{"compound": "LiMg3Ga3", "space_group": "Cmcm", "system": "(132) surface", "method": "DFT-r2SCAN", "work function [eV]": 3.86}
{"compound": "Tb3Ag3Ga8", "space_group": "Immm", "system": "(001) surface", "method": "DFT-r2SCAN", "work function [eV]": 3.87}
{"compound": "β-tungsten monoboride", "system": "(010) surface", "method": "r2SCAN+rVV10", "work function [eV]": 4.64}
{"compound": "Tb5Tl3", "space_group": "I4/mcm", "system": "(321) surface", "method": "DFT-r2SCAN", "work function [eV]": 3.48}
{"compound": "D019 Ti3In", "space_group": "P6_3/mmc", "system": "(30-31) surface", "method": "DFT-PBEsol", "work function [eV]": 4.21}
{"compound": "Zr2FeNi6", "space_group": "C2/m", "system": "(021) surface", "method": "DFT-r2SCAN", "work function [eV]": 4.13}
{"compound": "Nb2C", "space_group": "Pbcn", "system": "(102) surface", "method": "DFT-r2SCAN", "work function [eV]": 4.39}
{"compound": "YVB4", "space_group": "Pbam", "system": "(041) surface", "method": "DFT-r2SCAN", "work function [eV]": 3.90}